Computed values

formula	symmetry	case	functional	remark	result
AgSbS	Pnma	-	HSE06	doubtful: it includes the strain energy of another functional's geometry	energy of formation -0.1 eV per atom
ScPt5Sb	P4/mmm	at a pressure of 3 GPa	r2SCAN	-	volume 17 Å³ per atom